DFT results

We ran harmonic transition-state theory on RPBE//rev-vdW-DF2 on the reaction CH2CHCH2* → CH2CCH2* + H* on Ir(211) and found that its log10 k$_{fwd}$ (s⁻¹) at 200 °C is 5.0, its log10 k$_{fwd}$ (s⁻¹) at 300 °C is 6.3, its log10 k$_{fwd}$ (s⁻¹) at 400 °C is 7.3 and its log10 of the backward rate constant in site⁻¹ s⁻¹ at 300 °C and unit coverages is 7.9. We ran harmonic transition-state theory on r²SCAN+rVV10//rev-vdW-DF2 on the reaction SiCH3* → CH3* + Si* on Mo(110) (remark: the same calculation in rev-vdW-DF2 missed its lab check on barriers) and found that its log10 k$_{fwd}$ (s⁻¹) at 200 °C is -1.1, its log10 k$_{fwd}$ (s⁻¹) at 300 °C is 1.2, its log10 k$_{fwd}$ (s⁻¹) at 400 °C is 2.8 and its log10 of the backward rate constant in site⁻¹ s⁻¹ at 300 °C and unit coverages is 1.5.